Computed values

At the r2SCAN level, Ga2CaAs2 (P63/mmc) (T/K = 600) shows a κ_lat (a axis) of 3.8 W/m-K, a phonon thermal conductivity along b of 3.8 W/m-K and a lattice part of the thermal conductivity along c of 2.9 W/m-K. At the r2SCAN+U level, MnCuO3 (P-1) (T/K = 300) shows a lattice thermal conductivity of 15 W/m-K, an isotopically pure κph of 15 W/m-K, a κ_lat (grain size 100 nm) of 8.4 W/m-K, a thermal diffusivity of the lattice of 4.6 mm²/s, a volumetric heat capacity at constant volume of 3.16 MJ/(m³ K) and a heat-capacity-weighted anharmonic phonon linewidth as a percentage of frequency of 1.1. At the r2SCAN level, Mg2Ba2As2O (C2/m) (T/K = 300) shows a lattice thermal conductivity of 2.0 W/m-K, an isotopically pure κph of 2.0 W/m-K, a κ_lat (grain size 100 nm) of 1.4 W/m-K, a thermal diffusivity of the lattice of 1.3 mm²/s, a volumetric heat capacity at constant volume of 1.57 MJ/(m³ K) and a heat-capacity-weighted anharmonic phonon linewidth as a percentage of frequency of 3.1. At the r2SCAN level, xenotime-type HoAsO4 (T/K = 300) shows a lattice thermal conductivity of 11 W/m-K, an isotopically pure κph of 11 W/m-K, a κ_lat (grain size 100 nm) of 6.8 W/m-K, a thermal diffusivity of the lattice of 4.7 mm²/s, a volumetric heat capacity at constant volume of 2.37 MJ/(m³ K) and a heat-capacity-weighted anharmonic phonon linewidth as a percentage of frequency of 1.3.